{"formula": "Hf2TiS6", "case": "sheet, +1.5% biaxial strain in its plane", "xc": "TPSS", "ionization energy [eV]": 6.32}
{"formula": "HfZr2Se6", "case": "sheet", "xc": "PBEsol", "ionization energy [eV]": 5.50}
{"formula": "ZrSSe", "case": "freestanding sheet, using the PtSSe cell parameters", "xc": "HSE06", "remark": "doubtful", "ionization energy [eV]": 6.04}
{"formula": "GeSSe", "case": "sheet", "xc": "HSE06", "remark": "doubtful", "ionization energy [eV]": 6.52}
{"formula": "magnesium tin oxide MgSn2O3", "case": "freestanding sheet, uniaxial strain ε_xx = +4%, x ∥ shortest lattice vector", "xc": "LDA", "ionization energy [eV]": 5.08}
{"formula": "ordered GeSe0.5Te0.5", "case": "freestanding sheet, uniaxially strained in-plane by -2%, normal to a shortest lattice vector", "xc": "rev-vdW-DF2", "ionization energy [eV]": 4.49}
{"formula": "cadmium fluoride CdF2", "case": "freestanding sheet, under an in-plane biaxial strain of +1%", "xc": "PBE", "ionization energy [eV]": 8.76}
{"formula": "ordered AlSe0.5S0.5", "case": "freestanding sheet", "xc": "PBEsol", "remark": "doubtful", "ionization energy [eV]": 6.09}
{"formula": "magnesium tin sulfide MgSnS2", "case": "freestanding sheet, uniaxial strain ε_xx = +4%, x ∥ shortest lattice vector", "xc": "PBE", "remark": "doubtful", "ionization energy [eV]": 6.17}
{"formula": "Sn2SSe", "case": "sheet, +1.6% uniaxial strain in its plane, at right angles to a shortest lattice vector", "xc": "HSE06@PBE", "ionization energy [eV]": 4.67}
{"formula": "Sc2PCl2I", "case": "freestanding sheet", "xc": "PBEsol", "ionization energy [eV]": 4.69}
{"formula": "ZnGeCl6", "case": "freestanding sheet", "xc": "r2SCAN", "ionization energy [eV]": 8.04}
{"formula": "MoS2", "case": "sheet, on the lattice of MoSe2", "xc": "PBE0@PBE", "ionization energy [eV]": 6.28}
{"formula": "Bi3SbTe6", "case": "freestanding sheet, uniaxial strain ε_xx = -2.4%, x ∥ shortest lattice vector", "xc": "revPBE+D3(BJ)", "ionization energy [eV]": 4.98}
{"formula": "Zr3S2Se4", "case": "freestanding sheet", "xc": "PBEsol", "ionization energy [eV]": 5.70}
{"formula": "Sb2Te3", "case": "freestanding sheet", "xc": "HSE06@PBE", "ionization energy [eV]": 4.99}
{"formula": "tin platinum telluride SnPtTe4", "case": "freestanding sheet", "xc": "SCAN", "ionization energy [eV]": 4.97}
{"formula": "indium sulfide InS", "case": "freestanding sheet", "xc": "LDA", "ionization energy [eV]": 5.92}
{"formula": "Sb2STe2", "case": "freestanding sheet, under an in-plane biaxial strain of -0.75%", "xc": "LDA", "remark": "doubtful", "ionization energy [eV]": 4.95}
{"formula": "BiSbS3", "case": "freestanding sheet", "xc": "rSCAN", "remark": "doubtful", "ionization energy [eV]": 6.42}
{"formula": "ZrTiSn2S8", "case": "sheet, +1.5% biaxial strain in its plane", "xc": "PBEsol", "ionization energy [eV]": 6.67}
{"formula": "Pt3GeSe4", "case": "sheet", "xc": "PBEsol", "remark": "doubtful", "ionization energy [eV]": 5.57}
{"formula": "Sc2SeTe2", "case": "freestanding sheet", "xc": "PBE", "remark": "doubtful", "ionization energy [eV]": 5.40}
{"formula": "YSnSbS4", "case": "sheet", "xc": "AM05", "remark": "doubtful", "ionization energy [eV]": 5.69}
{"formula": "ordered W0.5Mo0.5Se2", "case": "freestanding sheet, under an in-plane biaxial strain of +2.4%", "xc": "LAK", "ionization energy [eV]": 5.47}
{"formula": "thallium iodide TlI", "case": "freestanding sheet", "xc": "LDA", "ionization energy [eV]": 5.24}
{"formula": "Ge2PtS3Se3", "case": "freestanding sheet, under an in-plane biaxial strain of +2%", "xc": "PBE", "remark": "doubtful", "ionization energy [eV]": 5.72}
{"formula": "Bi3SbSe6", "case": "sheet", "xc": "HSE03", "remark": "doubtful", "ionization energy [eV]": 5.97}
{"formula": "barium bismuth telluride BaBi2Te4", "case": "freestanding sheet", "xc": "LDA", "ionization energy [eV]": 5.83}
{"formula": "indium iodide InI", "case": "freestanding sheet", "xc": "PBE", "ionization energy [eV]": 4.88}
{"formula": "lead selenide PbSe", "case": "freestanding sheet", "xc": "PBEsol", "ionization energy [eV]": 4.42}
{"formula": "HgGeBr6", "case": "freestanding sheet", "xc": "HSE06@PBE", "ionization energy [eV]": 7.62}